Calculations on a (0001) slab of GaN in the wurtzite structure between the IrO2 faces of shorted SrIrO3(001) electrodes (8 cation planes thick, cubic perovskite SrIrO3 strained to fit the film, single domain, at the interface that the polarization points away from) with r2SCAN+rVV10 (remark: not checked against measurements; an electrode reconstructed; an interface reacted) yield a number of contacts from film N to electrode O, normalized by interface area of 1.3 per nm², a minimum distance between N in the film and O in the electrode of 1.32 Å, a mean contact distance between the film's nitrogen and the electrode's oxygen atoms of 1.32 Å, a number of contacts from film Ga to electrode O, normalized by interface area of 3.8 per nm², a minimum distance between Ga in the film and O in the electrode of 1.87 Å and a mean contact distance between the film's gallium and the electrode's oxygen atoms of 1.90 Å.